Simulation summary

* HBO2 [P2_1, monoclinic]: HSE06 calculated min. direct gap 9.29 eV
* NdTbO3 [P3m1]: r2SCAN volumetric mass density 7.98 g/cm3, signed distance to the hull of all other phases (positive above) 34 meV per atom
* LiHgB3O6 [C2/m, monoclinic]: HSE06 (remark: without LO-TO splitting) maximum zone-center phonon frequency (no LO-TO splitting) 1542 cm^-1
* PrPtCd4 [Cmcm, orthorhombic]: r2SCAN (remark: 4f moments left out) net spin moment 0.00 μB per atom
* SrPd9As2P3 [P6_3/mmc, hexagonal]: r2SCAN net spin moment 0.00 μB per atom
* PtGe2 [Pnnm, orthorhombic]: anisotropic Eliashberg theory in r2SCAN anisotropic Eliashberg T_c (r2SCAN) 0.6 K
* α-LuAlB4: r2SCAN, from the optical spectrum conduction-electron plasma energy 4.21 eV
* SrSi2B2O8 [P-3, trigonal]: r2SCAN calculated min. direct gap 6.82 eV